Calculated properties

formula & symmetry & case & method & remark & result \\
\hline
scacchite (manganese chloride) & R3̄m & - & PBEsol & in its own antiferromagnetic order & magnetic moment per atom 0.00 μB/atom \\
ferrous iodide & P3̄m1 & cell and atomic positions from r²SCAN+U+rVV10 & B3LYP & - & calculated energy band gap 2.42 eV \\
Sn₃HgCs₂Se₈ & P2₁2₁2₁ & - & LDA & - & heat of formation -0.57 eV atom⁻¹ \\
CdBi₂S₄ & C2/m & - & r²SCAN, corrected for spin-orbit coupling & - & calculated minimum direct energy gap 1.44 eV \\